DFT results

SevenNet-l3i5+D3(BJ) (machine-learned potential) predicts that a mercury-for-gallium substitution (Hg_Ga) (next to 4 S) in AgGaSeS (space group No. 81) (1 out of 8) has an energy of substitution of 1.94 eV. r²SCAN+rVV10 predicts that an antimony-for-cadmium substitution (Sb_Cd) in CdH₂O₂ (space group No. 164) (1 out of 9) has an energy of substitution of 2.21 eV. SevenNet-l3i5 (machine-learned potential) predicts that an antimony-for-sulfur substitution (Sb_S) in PdSeS (space group No. 14) (1 out of 8) (remark: doubtful: it includes the strain energy of another functional's geometry) has an energy of substitution of 0.11 eV. PBEsol gives an iodine-for-tellurium substitution (I_Te) (3-fold site) in a sheet of GeIn₂Te₄ (1 out of 16) (remark: doubtful) an energy of substitution of -0.92 eV. PBE predicts that Fe substituting for Al in IrAl2 (space group P4/mmm) (1 in 16) has an energy of substitution of 0.93 eV. PBE predicts that P substituting for C (site 1 of 2) in 4H-SiC (space group P63mc) (1 in 16) (remark: doubtful) has an energy of substitution of 2.75 eV. revTPSS predicts that a nickel-for-aluminum substitution (Ni_Al) in RhAl₂ (space group No. 225) (1 out of 16) (remark: doubtful: it includes the strain energy of another functional's geometry) has an energy of substitution of 1.53 eV. PBEsol gives a bismuth-for-niobium substitution (Bi_Nb) in TaNbW₂C₄ (space group No. 156) (1 out of 4) an energy of substitution of 7.74 eV. SevenNet-l3i5 (machine-learned potential) predicts that Cu substituting for Pd in LiPdGa2 (space group Fm-3m) (1 in 8) has an energy of substitution of 1.38 eV. vdW-DF-cx gives an aluminum-for-nickel substitution (Al_Ni) in NiCu₂ (space group No. 225) (1 out of 8) (remark: doubtful: it includes the strain energy of another functional's geometry) an energy of substitution of -0.82 eV. PET-OMat-S (machine-learned potential) gives an antimony-for-tellurium substitution (Sb_Te) (site 2 of 4) in TaW₃Se₄Te₄ (space group No. 156) (1 out of 12) (remark: doubtful: it includes the strain energy of another functional's geometry) an energy of substitution of 0.83 eV. LDA gives V substituting for Mo in TaMoSe4 (space group P-6m2) (under -0.75% of biaxial strain in the (0001) plane, 1 in 4) (remark: doubtful: it includes the strain energy of another functional's geometry) an energy of substitution of 0.15 eV.